Simulation summary

r2SCAN run on MgPt2Zn (I4/mmm) finished: net magnetic moment μ = 0.00 μ_B/atom
r2SCAN run on Li8Hf3TiN8 (P-1), neutral N vacancy finished: ΔM_tot per vacancy = 1 μB